First-principles data

## TiNb4S4 (R-3m)
DFT (r2SCAN) results
net magnetization: 0.00 μB per atom

## KLa$_2$Te$_3$ (P$\bar{3}$m1)
r2SCAN+rVV10 results
net magnetization: 0.00 μB per atom

## Ta$_4$Al$_2$C$_3$ (P$\bar{3}$m1)
DFT (r2SCAN) results
net magnetization: 0.00 μB per atom

## LiTlI$_4$ (I$\bar{4}$)
r2SCAN+rVV10 results
net magnetization: 0.00 μB per atom

## PtAlSi (F$\bar{4}$3m)
DFT-PBEsol results
net magnetization: 0.00 μB per atom

## MgCuAl$_2$GeAs$_3$S$_2$ (C222)
DFT (r2SCAN) results
net magnetization: 0.00 μB per atom

## Cd$_2$SiS$_4$ (Pnma)
r2SCAN+rVV10 results
net magnetization: 0.00 μB per atom

## CsNdIr$_4$Si$_4$ (P4/mmm)
DFT (r2SCAN) results
remark: 4f moments left out
net magnetization: 0.00 μB per atom